* a-InGaZnO₄ obtained at a quenching rate of 270 K ps⁻¹, O atom (neighbours Ga at 1.87 Å (which has 3 O), In at 2.09 Å (5 O), In at 2.13 Å (6 O); 2.33 Å from the defect) at an O vacancy (charge +1; the missing O was bonded to 2 In and 1 Ga; nearest metals Ga at 1.3 Å, In at 2.3 Å, In at 3.0 Å, Zn at 3.1 Å and Zn at 3.6 Å): r2SCAN meta-GGA (remark: a learned potential made the glass; it may ionize in a larger cell; this form is never the stable one in HSE06) s-orbital spin population in the atom's PAW sphere 0.007 electrons, n_p↑ − n_p↓ within the atomic PAW sphere 0.034 electrons